[optB88-vdW//rev-vdW-DF2] O loss from adsorbed CH2C(O)CHCCH to give CH2CCHCCH* and O* on Al/Ir-terminated IrAl(110) with 11.7 atoms/nm² of predeposited Al, slab cell with a surface area of 1.02 nm² (remark: not checked against measurements; the surface itself rearranges; an adsorbed state may be short-lived): ΔE of reaction with adsorbates at infinite separation = -0.97 eV
[HSE06 on r2SCAN geometries] amorphous InGaZnO_x (In/Ga/Zn molar ratio 3/2/1), Zn atom (bonded to 4 O at 1.94 to 2.08 Å), defect-free quenched configuration #5 (remark: such values missed their lab check; a learned potential made the glass): QCC C_Q for Zn-67 = 22.0 MHz
[HISS] ferroelectric orthorhombic HfO2, substitutional nitrogen on the oxygen site, O site type: 3 × Hf at mean 2.10 Å, spin polarization 0 μB at q = +1 and 1 μB at q = 0: configuration coordinate displacement ΔQ for the +1/0 transition = 6.20 amu^½ Å, largest atom displacement on changing charge state, +1/0 = 0.85 Å
[PBEsol + Landauer transport] Ru at the Σ7 (321)[-111] symmetric tilt grain boundary in fcc Ir, substituting for Ir, 1.21 solute atoms per nm² (remark: the same calculation in r2SCAN missed its lab check on pure metals' clean boundaries; the solute hardly binds there; the solute's site lies off the boundary plane; may not be converged): impurity-induced excess boundary resistance (resistance × area) = 0.022 fΩ m², resistance–area product (RA) = 0.746 fΩ m², mean electron reflectance = 60.1 %, area-normalised Landauer conductance, G/A = 0.8057 ×10¹⁵ S/m²
[r2SCAN on HSE06 geometries] monoclinic O2Zr (P2_1/c), substitutional sulfur on the oxygen site, charge +3, spin 1/2, on the O site with 3 Zr at a mean 2.09 Å, about C1 symmetry, nucleus: O with 1 S at 1.64 Å and 3 Zr at 2.25 to 2.38 Å, 1.64 Å from the atom with the most spin (remark: this charge is never the stable one): e²qQ/h for ¹⁷O = -8.01 MHz, Voronoi spin population of the atom = 0.105 electrons
[HISS] interstitial O in amorphous Ga-Zn oxide (Ga:Zn = 5:1), mean over sites (remark: a learned potential made the glass; not checked against measurements, and a related check on crystals missed): (0/2-) charge transition level below the CBM = 2.12 eV, (0/2-) charge transition level above the VBM = 2.27 eV
[HSE06 on r2SCAN geometries] In2O3 in the amorphous state, O atom (of a hydroxyl; neighbours In at 2.08 Å (which has 4 O), In at 2.31 Å (5 O); H at 0.968 Å; 0.97 Å from the defect) at interstitial H (charge -1; as a hydroxyl; nearest metals In at 2.7 Å, In at 2.8 Å, In at 2.9 Å, In at 3.2 Å and In at 3.7 Å) (remark: such values missed their lab check; a learned potential made the glass; metals trap two of the electrons, and in HSE06 such forms are almost never as stable as charge +1): ¹⁷O quadrupolar coupling constant C_Q = -6.35 MHz, ηQ = 0.62
[hybrid DFT (HSE06)] a Ga vacancy near the interface of SiO2 on GaN(1-100), 3.4 Å into the GaN from interface 2, at a site bonded to 4 N (remark: one site in one model; the defect moves or rebonds away from this site): net magnetic moment (spin only) in charge state +4 = 1 Bohr magnetons, R_min(N-N) across the vacancy (charge +4) = 1.10 Å, largest Hirshfeld-projected spin on any one atom, an N atom, charge state +4 = 0.75 Bohr magnetons
[DFT (r2SCAN)] Ta (Im-3m), interstitial Be (remark: not checked against measurements): dissolution energy of Be, referenced to bulk Be = 2.47 eV
[r2SCAN-D4/SMD//B3LYP-D4] acid-mediated (H3O⁺) hydrolytic scission of the Si–O bond in aqueous SiF3-OSn(OH)3 (a molecular model of tin silicate), 1 M etchant, 3 more waters treated explicitly, associative channel (remark: this method missed its lab check; includes the metal's uptake of water; the metal may hold too few waters; forms with a further bridge, which can be much lower, were left out): free energy of the pre-reaction complex with respect to the isolated reactants at 25 °C = -37.4 kJ mol⁻¹, Gibbs free energy of the first transition state (Si-O bond formation and H transfer) relative to the separated reactants at 25 °C = -16.8 kJ mol⁻¹, relative Gibbs energy of intermediate 1 (adduct, 25 °C, separated reactants = 0) = -26.6 kJ mol⁻¹, G_rel of intermediate 2 (adduct, 25 °C, reference: reactants at infinite separation) = -24.3 kJ mol⁻¹, Gibbs free energy change from the isolated reactants to transition state 3 (silicon–oxygen bond scission) at 25 °C = -10.5 kJ mol⁻¹, Gibbs energy ΔG of the post-reactive complex relative to the reactants at infinite separation (25 °C) = -22.6 kJ mol⁻¹
[LAK on r2SCAN geometries] GaAlAs2 (P-4m2) with C on 12.5% of the Al sites (1.4×10²¹ cm⁻³), ordered alloy, periodic array of neutral dopants, at the undoped r2SCAN lattice, no spin-orbit coupling (remark: not checked against measurements): mag. moment/dopant = 0.78 Bohr magnetons, on-site magnetic moment of carbon = 0.10 Bohr magnetons, magnetic moment on the neighbours of C = 0.17 Bohr magnetons
[rev-vdW-DF2] SiH3SiHSiH3 on nickel-terminated δ-Ni2Si(100) (axes b < a < c) with a pre-existing CO coverage of 5.7 per nm², slab cell with a surface area of 1.05 nm² (remark: the layer rearranges into a higher form than its reference, and a lower one may exist; an adsorbate has partly split): minimum adsorbate–surface Si–Ni distance = 2.22 Å, minimum adsorbate–surface H–Ni distance = 1.68 Å, d_min(Si_ads-Si_surf) = 2.91 Å, longest Si-H bond length in the adsorbate = 1.59 Å, d_max(Si-Si) within the adsorbate = 2.73 Å
[transition-state theory on rev-vdW-DF2//r2SCAN+rVV10] α-cristobalite SiO2(101) with 4.9 single silanols per nm², etch step (*O)3SiF + HF(g) + NH3(g) → (*O)2SiF2 + *OH + NH3(g) (HF breaking the Si-O back bond, with NH3 as the proton's relay), 1.63 nm² cell (remark: r2SCAN+rVV10 missed its lab check on barriers; the products lie above the transition state): common logarithm of the elementary-step rate constant in s⁻¹ at 25 °C, referenced to the adsorbed state = -8.3, common logarithm of the elementary-step rate constant in s⁻¹ at 250 °C, referenced to the adsorbed state = 0.7, common logarithm of the elementary-step rate constant in s⁻¹ at 600 °C, referenced to the adsorbed state = 5.5
[DFT (r2SCAN)] Be-doped InAlP2 (P-4m2, 6.25% of Al sites substituted, 6.8×10²⁰ cm⁻³), chemically ordered alloy, periodic neutral impurities, r2SCAN lattice of the undoped host, spin-orbit coupling neglected (remark: not checked against measurements): scattering potential of the dopant for valence band holes (product of cell volume and r.m.s. matrix element, wave vector change 0.55 Å⁻¹, 0.19 eV from the band edge) = 24 eV Å³
[RPBE//rev-vdW-DF2] CH3NH2* dissociation into CH3* and NH2* on the Al/Ru-terminated RuAl(110) surface: Ea from the adsorbed reactant = 2.29 eV, transition-state level on the energy profile, with the gas-phase reactant as zero = 1.66 eV
[DFT (PBEsol)] C diffusion along the Σ13 (431)[-111] symmetric tilt grain boundary in fcc Cu (remark: the same calculation in r2SCAN missed its lab check): E(substitutional C) − E(most stable C state there) = 0.00 eV, relative energy of interstitial C, referenced to the most stable C state there = 0.03 eV